Computed values

We ran ωB97M-V/SMD//B3LYP-D4 on the aqueous cleavage of the Sc-O bond of Sc(OH)F(H2O)-OSc(OH)2(H2O) (a cluster model of Sc2O3) by H3PO4 (3 further explicit waters, etchant at 1 mol/L, a path on which the metal first binds the new group) (remark: this method missed its lab check; includes the metal's uptake of water; the metal may hold too few waters; forms with a further bridge, which can be much lower, were left out) and found that its Gibbs energy of the product complex relative to the separated reactants (25 °C) is -119.6 kJ/mol.

We ran r2SCAN-D4/SMD//B3LYP-D4 on Ge-O bond breaking by HCl(aq) in GeO modeled as a Ge(OH)-OGeOH cluster (3 further explicit waters, etchant at 1 mol/L, its parts already together, associative path) (remark: this method missed its lab check) and found that its Gibbs energy of the product complex relative to the separated reactants (25 °C) is -34.4 kJ/mol.

When cleavage of the SiF2-Si back bond (the Si-Si bond) by aqueous F⁻ and NH4⁺ on an edge of a ten-atom Si cluster capped with H, representing a Si(100) face (3 further explicit waters, etchant at 1 mol/L, its parts already together, associative path) is calculated with r2SCAN-D4/SMD//B3LYP-D4 (remark: this method missed its lab check), the Gibbs energy of the product complex relative to the separated reactants (25 °C) is -99.1 kJ/mol.

When the HO2⁻-mediated cleavage of the Si-N bond of the silicon nitride cluster model Si(OH)F2-NHSiH3 in water, the O-O bond of HO2⁻ staying intact (3 further explicit waters, etchant at 1 mol/L, associative path) is calculated with r2SCAN-D4/SMD//B3LYP-D4 (remark: this method missed its lab check), the Gibbs energy of the product complex relative to the separated reactants (25 °C) is -62.6 kJ/mol.

We ran LC-ωPBE-D3(BJ)/SMD//B3LYP-D4 on Si–Si bond cleavage in the silicon cluster model SiH2(OH)-SiH3 by HF2⁻ in the presence of NH4⁺ in aqueous solution (3 further explicit waters, etchant at 1 mol/L, its parts already together, associative path) (remark: this method missed its lab check) and found that its Gibbs energy of the product complex relative to the separated reactants (25 °C) is -94.7 kJ/mol.

When Si–O bond cleavage in Si(OH)3-OH by HF with H3O⁺ in aqueous solution (3 further explicit waters, etchant at 1 mol/L, its parts already together, associative path) is calculated with LC-ωPBE-D3(BJ)/SMD//B3LYP-D4 (remark: this method missed its lab check), the Gibbs energy of the product complex relative to the separated reactants (25 °C) is -3.2 kJ/mol.

When the aqueous cleavage of the Si-O bond of Si(OH)2F-OSi(OH)3 (a cluster model of SiO2) by HF (4 further explicit waters, etchant at 1 mol/L, associative path) is calculated with ωB97M-V/C-PCM//B3LYP-D4 (remark: this method missed its lab check), the Gibbs energy of the product complex relative to the separated reactants (25 °C) is 11.2 kJ/mol.

When the aqueous cleavage of the Si-O bond of SiF3-OSiH3 (a cluster model of SiO2) by F⁻ (4 further explicit waters, etchant at 1 mol/L, associative path) is calculated with PBE0-D3(BJ)/SMD//B3LYP-D4 (remark: this method missed its lab check), the Gibbs energy of the product complex relative to the separated reactants (25 °C) is -22.5 kJ/mol.